Computed values

r²SCAN run on Sn3P2Se6 (P-3, No. 147) finished: volumetric mass density = 4.883 g/cm³, mean nearest-neighbor separation = 2.465 Å, a-axis length = 7.293 Å, c lattice constant = 6.584 Å, P-site bond length averaged over the 3 nearest neighbours = 2.275 Å
GGA-PBEsol run on CoAgSn6 (R-3, No. 148) finished: volumetric mass density = 7.740 g/cm³, mean nearest-neighbor separation = 2.522 Å, a-axis length = 6.350 Å, c lattice constant = 16.20 Å, Ag-site bond length averaged over the 6 nearest neighbours = 2.831 Å
r²SCAN+D3(BJ) run on ScSb3S2Se2Te2 (Cm, No. 8) finished: volumetric mass density = 5.261 g/cm³, mean nearest-neighbor separation = 2.678 Å, a-axis length = 19.78 Å, b lattice parameter = 3.985 Å, c lattice constant = 7.136 Å, lattice parameter β (conventional cell) = 95.05 °
HSE run on Cs2LiAlH6 (Fm-3m, No. 225) finished: volumetric mass density = 3.394 g/cm³, mean nearest-neighbor separation = 2.102 Å, a-axis length = 8.427 Å, Cs-site bond length averaged over the 12 nearest neighbours = 2.995 Å
r²SCAN run on VRuNiPt (Pmmm, No. 47) finished: volumetric mass density = 12.95 g/cm³, mean nearest-neighbor separation = 2.577 Å, a-axis length = 3.559 Å, b lattice parameter = 3.726 Å, c lattice constant = 3.924 Å, Ni-site bond length averaged over the 12 nearest neighbours = 2.644 Å
HSE run on CaAgAuSiTe3Se (P1) finished: volumetric mass density = 5.638 g/cm³, mean nearest-neighbor separation = 2.522 Å, a-axis length = 6.607 Å, b lattice parameter = 6.949 Å, c lattice constant = 7.059 Å, first-shell ⟨d⟩ at the Ca site = 2.877 Å
r²SCAN run on Au3Ag4Pd2In3 (P3m1, No. 156) finished: volumetric mass density = 11.93 g/cm³, mean nearest-neighbor separation = 2.828 Å, a-axis length = 3.053 Å, c lattice constant = 27.23 Å, Pd-site bond length averaged over the 12 nearest neighbours = 2.914 Å
HSE06+D3 run on CS2 (Pa-3, No. 205), P = 2 GPa finished: volumetric mass density = 1.793 g/cm³, mean nearest-neighbor separation = 1.538 Å, shortest interatomic distance involving C = 1.538 Å; vs measured: CS2 (Cmce) at ambient pressure: density 1.554 g/cm³
r²SCAN run on ordered PbHgSe0.5Te1.5 (Pmm2, No. 25) finished: volumetric mass density = 8.709 g/cm³, mean nearest-neighbor separation = 3.034 Å, a-axis length = 4.441 Å, b lattice parameter = 6.221 Å, c lattice constant = 8.815 Å, Hg-site bond length averaged over the 6 nearest neighbours = 3.084 Å
r²SCAN run on Zr6AuBi2 (P-62m, No. 189) finished: volumetric mass density = 9.293 g/cm³, mean nearest-neighbor separation = 2.921 Å, a-axis length = 7.909 Å, c lattice constant = 3.834 Å, Au-site bond length averaged over the 6 nearest neighbours = 2.751 Å
HSE run on ordered Sc0.25In0.75N (P-43m, No. 215) finished: volumetric mass density = 6.073 g/cm³, mean nearest-neighbor separation = 2.124 Å, a-axis length = 4.957 Å, In-site bond length averaged over the 4 nearest neighbours = 2.162 Å
GGA-PBEsol run on L12 FePt3 (Pm-3m), +1.6% biaxial strain in the (001) plane (remark: not the ground state) finished: volumetric mass density = 18.33 g/cm³, mean nearest-neighbor separation = 2.723 Å, shortest Fe nearest-neighbour distance = 2.723 Å, maximum first-shell Fe–neighbour separation r_max = 2.770 Å, strain perpendicular to the (001) plane = -1.881 %; vs measured: unstrained FePt3 (isoferroplatinum, Pm-3m): density 18.42 g/cm³ (calculated from X-ray cell)
HSE run on Al5N3PAs (C2221) finished: volumetric mass density = 3.357 g/cm³, mean nearest-neighbor separation = 2.061 Å, a-axis length = 4.907 Å, b lattice parameter = 23.23 Å, c lattice constant = 4.908 Å
r²SCAN run on CrSi (P2_13, No. 198), -1.5% uniaxial strain parallel to [110] finished: volumetric mass density = 5.660 g/cm³, mean nearest-neighbor separation = 2.279 Å, shortest Cr nearest-neighbour distance = 2.270 Å, maximum first-shell Cr–neighbour separation r_max = 2.813 Å, mean lateral strain ε_lat = 0.384 %; vs measured: unstrained CrSi (B20, P213): density 5.38 g/cm³
r²SCAN+D3(BJ) run on Hf3S3Se2Te (Cm, No. 8) finished: volumetric mass density = 6.868 g/cm³, mean nearest-neighbor separation = 2.594 Å, a-axis length = 18.74 Å, b lattice parameter = 3.619 Å, c lattice constant = 6.896 Å, lattice parameter β (conventional cell) = 108.5 °
r²SCAN+D3(BJ) run on MgSe2 (P-3m1, No. 164) finished: volumetric mass density = 4.570 g/cm³, mean nearest-neighbor separation = 2.661 Å, a-axis length = 4.056 Å, c lattice constant = 4.647 Å, shortest interatomic distance involving Mg = 2.661 Å